Calculated properties

Formula, Space group, Method, Formation energy [eV/atom]
LiVTe2, P63/mmc, DFT (PBEsol), -0.55